{"compound": "LaSc4Al2N7 (lanthanum scandium aluminum nitride)", "space_group": "#107", "method": "DFT-PBE", "density [g/cm³]": 4.655, "mean distance to the nearest neighbour [Å]": 2.084, "lattice constant a [Å]": 3.199, "lattice constant c [Å]": 32.82, "mean distance from the La site to its 6 nearest neighbours [Å]": 2.490}